Calculated properties

## Al2 As2 Ga1 P1 in No. 71
AM05 results
density of states within about 0.2 eV of the Fermi level: 0.400 states/eV per atom

## TaAgCo2 in P4/mmm, on the lattice of TaAgAl2
OFR2 results
density of states within about 0.2 eV of the Fermi level: 0.982 states/eV per atom
mean Fermi velocity: 3.747 10⁵ m/s

## NaCl-type ScS, ε = -2.25% along [001], all other strain components zero
HSE results
density of states within about 0.2 eV of the Fermi level: 0.400 states/eV per atom
mean Fermi velocity: 9.431 10⁵ m/s
energy relative to the unstrained cell: 7.631 meV/atom
uniaxial stress, positive in tension: -6.579 GPa

## As1 Ca1 Cu1 N1 in No. 129
r²SCAN results
density of states within about 0.2 eV of the Fermi level: 0.192 states/eV per atom

## Bi2 Cu1 O2 Y2 Zn1 in No. 115
r2SCAN+rVV10 results
density of states within about 0.2 eV of the Fermi level: 0.142 states/eV per atom

## TiCuAl in P63/mmc
GGA-PBEsol results
density of states within about 0.2 eV of the Fermi level: 0.940 states/eV per atom
shear modulus (Hill average): 71.85 GPa
Young's modulus (Hill average): 182.4 GPa
elastic constant C11: 250.8 GPa
elastic constant C12: 85.14 GPa
elastic constant C13: 89.83 GPa

## Cu2 S1 Te1 in No. 115, (100) biaxial strain, ε = +2.4%
SCAN results
density of states within about 0.2 eV of the Fermi level: 0.632 states/eV per atom
mean Fermi velocity: 4.609 10⁵ m/s

## Pd2 Zn3 Zr1 in No. 99
HSE results
density of states within about 0.2 eV of the Fermi level: 0.456 states/eV per atom

## Hf3 N4 Nb1 in No. 187
HSE results
density of states within about 0.2 eV of the Fermi level: 0.292 states/eV per atom

## B19 WIr, (001) biaxial strain, ε = -0.8%
HSE results
density of states within about 0.2 eV of the Fermi level: 0.489 states/eV per atom
mean Fermi velocity: 6.521 10⁵ m/s
energy relative to the unstrained cell: 5.112 meV/atom
mean in-plane stress, positive in tension: -6.866 GPa

## Ni2CuIn in P4/mmm, on the lattice of Pd2CuIn
r2SCAN+rVV10 results
density of states within about 0.2 eV of the Fermi level: 0.423 states/eV per atom
mean Fermi velocity: 3.727 10⁵ m/s
largest spin moment on one atom: 0.000 μB

## Au1 Pd1 Pt1 Zr1 in No. 47
r²SCAN results
density of states within about 0.2 eV of the Fermi level: 1.059 states/eV per atom
mean Fermi velocity: 2.528 10⁵ m/s

## Sc2NiGa in P4/mmm
HSE results
density of states within about 0.2 eV of the Fermi level: 0.355 states/eV per atom
mean Fermi velocity: 5.571 10⁵ m/s
shear modulus (Hill average): 46.65 GPa
Young's modulus (Hill average): 120.6 GPa
elastic constant C11: 158.6 GPa
elastic constant C12: 59.45 GPa

## Au1 Mg2 Zn3 in No. 166
r²SCAN results
density of states within about 0.2 eV of the Fermi level: 0.243 states/eV per atom

## Ge1 Mo1 Pd1 in No. 189
r²SCAN results
density of states within about 0.2 eV of the Fermi level: 0.764 states/eV per atom

## C2 N2 Nb1 Ta3 in No. 25
LAK results
density of states within about 0.2 eV of the Fermi level: 0.489 states/eV per atom